When thermal ALD of MoSi2 on Mo/Si-terminated tetragonal MoSi2(110) from MoF6, then SiH3CH3 (doses: 10 Pa for 2 s then 100 Pa for 10 s, with 5 s purges) is calculated with a mean-field microkinetic model on rev-vdW-DF2 (worse than guessing on published processes) (remark: this model missed its lab check; saturation is unsure, as dense layers rebuild the surface; no growth of MoSi2, with solid C favoured; that may be false, as this functional puts deposition too far uphill), the net Mo GPC at 200 °C is 0.020 atoms/nm², the net Si GPC at 200 °C is 0.00 atoms/nm², the net Mo GPC at 300 °C is 0.00 atoms/nm², the net Si GPC at 300 °C is 0.00 atoms/nm², the net Mo GPC at 400 °C is 0.00 atoms/nm² and the net Si GPC at 400 °C is 0.00 atoms/nm².